{"compound": "infinite-layer CuCaO2", "system": "(100) plane strained biaxially by -1.5%", "method": "PBE", "volume [Å³ per atom]": 12}
{"compound": "InGaBi2", "space_group": "P-4m2", "method": "vdW-DF-cx", "volume [Å³ per atom]": 28}